r2SCAN meta-GGA predicts that Ca2ZrSi4O12 (P2_1/m, No. 11) has a magnetic moment of 0.00 μB per atom. RPBE predicts that the (001) surface of Pt5PbSi (P4/mmm, No. 123) has an adsorption energy of whole H2O in RPBE of -0.13 eV.